Simulation summary

r2SCAN meta-GGA predicts that silver(I) sulfite (Ag$_2$SO$_3$) [P2$_1$/c] has an elastic constant C$_{11}$ of 67.5 GPa, an elastic constant C$_{12}$ of 48.3 GPa, an elastic constant C$_{13}$ of 45.6 GPa, an elastic constant C$_{22}$ of 82.6 GPa, an elastic constant C$_{23}$ of 44.1 GPa and an elastic constant C$_{33}$ of 63.3 GPa.